4H-carborundum, Ag atom occupying a Si lattice site, 4H polytype, charge 0, spin 3/2, on the hexagonal site of Si, about C3v symmetry, nucleus: C with 4 Si at 1.87 to 1.89 Å, 4.78 Å from the atom with the most spin, mean of 6 alike by PBEsol on HSE06 geometries => carbon-13 contact hyperfine coupling 3.78 MHz, dipolar ¹³C hyperfine coupling constant T (A∥ = a$_{iso}$ + 2T) 1.75 MHz, local spin population from Voronoi analysis 0.048 electrons